Simulation summary

- bare Ir(111) surface, surface Ir atom (bonded to 9 Ir, and to Si of the adsorbate; 0.1 Å above the adsorbate-free surface's top heavy atom) beside reacted SiH3 (split into SiH (on Ir) and 2 × H (on Ir)), coverage 0.98 per nm²: r²SCAN ΔSCF on r²SCAN+rVV10 geometries (remark: its lab check passed, but had no case like this; other products may be lower) Ir 4f7/2 core-electron binding energy (CEBE) from E_F on a scale anchored to one measured line 60.44 eV, ΔBE(Ir 4f7/2) vs. the substrate peak -0.37 eV, initial-state contribution to the Ir 4f7/2 core-level shift relative to the substrate peak -0.51 eV, final-state contribution to the Ir 4f7/2 core-level shift relative to the substrate peak 0.14 eV